DFT results

Ir₂P(111)/Be₂C(111)
functional: r²SCAN+rVV10
shortest interatomic distance across the interface: 2.23 Å
potential step due to the interface dipole: 1.69 eV

Cmce CoGe2(201) on R3m MoS2(0001)
functional: r²SCAN+rVV10
remark: this method failed a lab check: work of separation
interfacial work of separation: 0.74 J m⁻²

F-43m GaN(100) on P4/nmm AcOBr(001)
functional: r²SCAN+rVV10
interfacial work of separation: 1.69 J m⁻²
shortest interatomic distance across the interface: 2.52 Å
potential step due to the interface dipole: 1.50 eV

Rh(111)/YRh₂(111)
functional: r²SCAN+rVV10
interfacial work of separation: 4.28 J m⁻²
shortest interatomic distance across the interface: 2.45 Å
contact potential difference Φ(Rh) − Φ(YRh₂): 1.61 eV

ZnSnSb₂(100) on AlSb(100), coincidence cell 2
functional: r²SCAN+rVV10 with HSE06 band edges
remark: not checked against measurements
valence band lineup (ZnSnSb₂ measured from AlSb): 0.56 eV
conduction band lineup (ZnSnSb₂ measured from AlSb): -0.63 eV

amorphous SiO₂/largely crystalline HfO₂ with a layer of Gd-P oxide containing 50% Gd and 50% P
functional: r²SCAN
remark: a learned potential made the glass
gate threshold voltage shift: -0.364 V
change in thickness on adding the layer: 3.275 Å
(E − E_crystalline oxide) per cation: -0.752 eV

R-3m Sb2Te3(0001) on P63/mmc MoSe2(0001)
functional: r²SCAN+rVV10
interfacial work of separation: 0.27 J m⁻²
shortest interatomic distance across the interface: 3.64 Å
potential step due to the interface dipole: -0.04 eV

β-(AlₓIn₁₋ₓ)₂O₃ (x = 0.75)/β-Al₁.₅In₀.₂₅Ga₀.₂₅O₃ (substrate: β-Al₁.₅In₀.₂₅Ga₀.₂₅O₃(001))
functional: a dielectric-dependent hybrid + SOC
conduction band lineup (β-Al₁.₅In₀.₂₅Ga₀.₂₅O₃ measured from β-Al₁.₅In₀.₅O₃): 0.100 eV
calculated Eg(β-Al₁.₅In₀.₅O₃): 6.145 eV
calculated Eg(β-Al₁.₅In₀.₂₅Ga₀.₂₅O₃): 6.341 eV

BaZnOS(010)/HgI₂(001)
functional: r²SCAN+rVV10
interfacial work of separation: 0.19 J m⁻²
shortest interatomic distance across the interface: 3.34 Å
potential step due to the interface dipole: 0.27 eV

hexagonal CdSe(101̄0) on ZnV₂O₆(101̄)
functional: r²SCAN+rVV10 with HSE06 band edges
valence band lineup (CdSe measured from ZnV₂O₆): 2.53 eV
conduction band lineup (CdSe measured from ZnV₂O₆): 0.41 eV

TaPd₃ contact to Si(110)
functional: r²SCAN with HSE06 band edges
remark: this method failed its lab check
n-type Schottky barrier: 0.57 eV
p-type Schottky barrier: 0.55 eV

P63/mmc Ti3AlC2(0001) on Pmc21 ScAlN2(010) [wurtzite (10-10)]
functional: r²SCAN+rVV10
remark: this method failed a lab check: work of separation
interfacial work of separation: 2.32 J m⁻²

wurtzite-structured AlN(112̄0)/Cu₃Au(111) interface
functional: r²SCAN+rVV10
equilibrium interface separation deq: 2.09 Å

Fd-3m Ge(110) on Pnma CaTiO3(001)
functional: r²SCAN+rVV10
interfacial work of separation: 1.14 J m⁻²
shortest interatomic distance across the interface: 1.92 Å
potential step due to the interface dipole: 1.30 eV

Al₂O₃ covered by crystalline Ti₃WC₄
functional: r²SCAN
remark: a learned potential made the glass; this method failed its lab check
metal gate effective work function: 4.005 eV

HfNi₂Si₂ contact to 6H-SiC(0001̄)
functional: r²SCAN
energy per unit interface area: 1.36 J m⁻²